Si, In<sub>Si</sub>, charge -1, atom: Si with 3 Si at 2.33 Å and 1 In at 2.52 Å, 2.5 Å from the defect by r2SCAN ΔSCF (remark: such values missed their lab check; one k-point can split like atoms by about 0.3 eV; the frozen core may make Si's shifts 10 to 20% too large) -> core-level Si 2p binding-energy shift (relative to the perfect crystal) -0.83 eV, initial-state part of the Si 2p shift (relative to the perfect crystal) -0.78 eV, final-state (screening) part of the Si 2p shift (relative to the perfect crystal) -0.05 eV
amorphous SiO<sub>2</sub> film surface with an areal OH density of 4.1/nm², reaction O-H* + benzaldehyde → O-(benzaldehyde·H)*, 1.45 nm² of surface per supercell by ωB97M-V//r2SCAN+rVV10 (remark: not checked against measurements; one patch of a glass that a learned potential made; the slab has a lower form) -> reaction energy (from the separated reactants to the adsorbed products, with the surface annealed) -1.03 eV
Cu [Fm-3m], cleavage through a sheet of Te on Cu sites in the (111) plane, 4.52 Te per nm² or 1 per 4 primitive cells of the plane, neutral cell, cut between atomic planes 2.06 Å apart by r²SCAN -> traction (at a rigid opening of 0.25 Å) 10.9 GPa, traction (at a rigid opening of 0.45 Å) 12.8 GPa, traction (at a rigid opening of 0.65 Å) 12.0 GPa, traction (at a rigid opening of 0.9 Å) 9.85 GPa, traction (at a rigid opening of 1.4 Å) 5.71 GPa, traction (at a rigid opening of 2.2 Å) 2.17 GPa
aqueous equilibrium [B(OH)4]⁻ + C4H6O6 ⇌ [B(C4H4O6)(OH)2]⁻ + 2 H2O, ligand, in any protonation state: L-tartrate by ωB97M-V/C-PCM//B3LYP-D4 with no outer waters (remark: not checked against measurements, and ωB97M-V/SMD's mean absolute error on binding constants is 8.1 log units) -> log10 of the equilibrium constant at 25 °C 14.3
AlN, H<sub>i</sub>–Vac<sub>Al</sub>, net charge -2 e by r²SCAN -> Bader charge of Al (mean over 4 atoms 3.1 Å from the defect's centre) 2.40 e, Bader charge of Al (mean over 2 atoms 3.3 Å from the defect's centre) 2.40 e, Bader charge of Al (mean over 2 atoms 3.5 Å from the defect's centre) 2.40 e
bare Mo(110), ordered monolayer of the carboxylic acid C11H5F17O2 (R-COOH → RCOO* + ½ H2, R = 1H,1H,2H,2H-perfluorodecyl), 2.38 molecules per nm², 1 per cell by BEEF-vdW on rev-vdW-DF2 geometries (remark: not checked against measurements; a carboxylate has bent over, and binds through its carbon too) -> reaction energy per molecule (from the uncoated surface and the gas, negative if favourable) -2.67 eV
PdSi [Pnma], Si vacancy by PBEsol + transition-state theory with r2SCAN vibrations (remark: the same calculation in r2SCAN missed its lab check on diffusion in compounds) -> log10 of the defect's own diffusion coefficient in cm²/s at 300 °C (along a) -12.2
fcc Rh(110) with one adsorbed F atom per cell, 123 Å² surface cell by PBEsol + Boltzmann transport (remark: the same calculation in r2SCAN missed its lab check) -> diffuseness 1 - p of electron scattering (share of drift momentum lost, 0 if specular) 0.548, added resistivity times thickness per surface of a thick film (averaged over current directions) 3.29 μΩ cm nm, added resistivity times thickness per surface of a thick film (current along [1-10]) 2.51 μΩ cm nm, added resistivity times thickness per surface of a thick film (current along [001]) 4.07 μΩ cm nm, diffuse-scattering cross-section per defect 8.3 Å², rise in resistivity times thickness over the clean surface's, scaled to one defect per nm² 0.50 μΩ cm nm